According to LDA, Sn8Ge4PbSi3 (space group P3m1) (remark: doubtful: it includes the strain energy of another functional's geometry) has a ΔE_mix vs. P3m1 Sn2GeSi and P3m1 Sn2GePb of -3.551 meV/atom.